First-principles data

r2SCAN run on orthorhombic Fe4GaB4 (space group Immm) finished: maximum magnetic moment on an individual atom = 2.05 Bohr magnetons, μ0M = 1.05 T, absolute value of the spin polarization at EF = 46 %, ferromagnetic stabilization energy relative to the lowest competing magnetic order = 24 meV per magnetic atom
HSE06 run on orthorhombic Rb2CaSnO4 (space group Pbcm) finished: theoretical band gap Eg = 4.32 eV
r2SCAN run on K3NaGe4O6 (space group R3) finished: formation energy from the elements = -1.57 eV/atom
r2SCAN run on tetragonal Ta5Mo2C8 (space group I4/mmm) finished: rigidity modulus = 205 GPa, elastic modulus (E) = 500 GPa
r2SCAN run on tetragonal Zr7AgGa2 (space group P4/mmm) finished: density = 7.23 g cm⁻³, signed distance to the hull of all other phases (positive above) = 52 meV atom⁻¹, cohesive energy per atom = 5.13 eV/atom, Fermi-level density of states = 0.80 per eV per atom
HSE06 run on monoclinic Ba3Cu2ScInO5Te2 (space group C2/m) finished: total magnetic moment per atom = 0.00 Bohr magnetons per atom
r2SCAN run on monoclinic ScHfTaNbC4 (space group P2/m) finished: total magnetic moment per atom = 0.00 Bohr magnetons per atom
PBEsol run on orthorhombic NiCu35Ge4 (space group Pmm2) finished: mean atomic volume = 11.7 Å³ per atom
r2SCAN run on LuCoSi (space group P4/nmm), (001) surface (remark: on (001)) finished: r2SCAN E_act for surface dissociation of N2 (gas-phase initial state) = 0.00 eV
r2SCAN run on CaPb2MgO6 (space group R-3) finished: total magnetic moment per atom = 0.00 Bohr magnetons per atom
r2SCAN run on Si39C41 (space group I-4m2) finished: density = 3.17 g cm⁻³, signed distance to the hull of all other phases (positive above) = 46 meV atom⁻¹, cohesive energy per atom = 6.42 eV/atom
r2SCAN run on CaMgPd (space group Pnma) finished: rigidity modulus = 23 GPa, elastic modulus (E) = 60 GPa
r2SCAN+rVV10 run on trigonal BaZn3S4 (space group P3121) finished: B0 = 62 GPa
r2SCAN run on tetragonal NaGdSi2N4 (space group I-4) finished: mean atomic volume = 11.7 Å³ per atom
r2SCAN run on orthorhombic MoFe9Sb3 (space group Ama2) finished: density = 7.51 g cm⁻³, signed distance to the hull of all other phases (positive above) = 144 meV atom⁻¹, cohesive energy per atom = 4.11 eV/atom, Fermi-level density of states = 0.64 per eV per atom
r2SCAN+rVV10 run on tetragonal La4Cu2O (space group I4/mmm) finished: density = 6.59 g cm⁻³, signed distance to the hull of all other phases (positive above) = 50 meV atom⁻¹, cohesive energy per atom = 4.94 eV/atom, Fermi-level density of states = 0.84 per eV per atom
r2SCAN, from the Fermi surface run on L12 TaIr3 (space group Pm-3m) finished: average plasma frequency = 5.45 eV
r2SCAN+D4 run on triclinic CuGa2O3(OH) (space group P1) finished: density = 4.76 g cm⁻³, signed distance to the hull of all other phases (positive above) = 185 meV atom⁻¹
r2SCAN run on Na2PtCuSn2 (space group P21/c), (011) surface (remark: on (011), C next to Pt, O to Cu, Na and Sn) finished: r2SCAN E_act for surface dissociation of CO2 (gas-phase initial state) = 0.10 eV, Ea(CO2* dissociation, r2SCAN) = 1.06 eV, ETS for CO2 dissociation in r2SCAN = 0.10 eV, r2SCAN energy of CO2 fragments coadsorbed on neighboring sites = -0.57 eV
r2SCAN run on HfPbB (space group P-3m1) finished: density = 12.02 g cm⁻³, cohesive energy per atom = 5.63 eV/atom, Fermi-level density of states = 0.506 per eV per atom
r2SCAN+rVV10 run on orthorhombic PbSn9O20 (space group Cmmm) finished: total magnetic moment per atom = 0.00 Bohr magnetons per atom
r2SCAN+rVV10 run on orthorhombic BaLa2O4 (space group Cmc21) finished: mean atomic volume = 17.8 Å³ per atom
the study of doping limits (r2SCAN, against HSE06's band edges) run on alpha-PbO2-type SnO2 (space group Pbcn) finished: p-type dopability limit above the valence band edge = 0.98 eV, E_CBM − E_pin for n-type doping = -2.45 eV
HSE06 run on tetragonal Ba4Zn5As4O3 (space group I-4m2) finished: theoretical minimum direct band gap = 0.89 eV
HSE06, as a correction to r2SCAN+rVV10 run on tetragonal TlIn7P8S32 (110) surface (space group P-4) finished: ionization energy of the lowest-energy surface (HSE06) = 7.25 eV, HSE06 electron affinity = 4.56 eV
r2SCAN run on monoclinic NiIrIn3 (201) surface (space group P21/m) (remark: on (201), S next to In and Ir, H to Ni) finished: r2SCAN energy of H2S fragments coadsorbed on neighboring sites = -1.30 eV
vdW-DF-cx run on rhombohedral Hf2NSe2 (0001) surface (space group R-3m) finished: surface energy = 0.21 J/m^2
r2SCAN+rVV10 run on tetragonal (CO2)(SO2F2) (space group P-421m), (001) facet finished: surface energy = 0.09 J/m^2
HSE06 run on orthorhombic NaSnOF3 (space group Pnma) finished: total magnetic moment per atom = 0.00 Bohr magnetons per atom
r2SCAN run on orthorhombic LiInTe2 (space group Pna21), interstitial H (H_i) finished: binding energy for single-H insertion = -1.68 eV, effective volume of one added hydrogen atom = 14.1 Å³, change in the cell's net magnetic moment due to a single hydrogen interstitial = 1 Bohr magnetons
r2SCAN+rVV10 run on trigonal MgAl2Te2S2 (space group P-3m1) finished: rigidity modulus = 19 GPa, elastic modulus (E) = 48 GPa
r2SCAN+D4 run on trigonal CuTe (space group P3m1) finished: total magnetic moment per atom = 0.00 Bohr magnetons per atom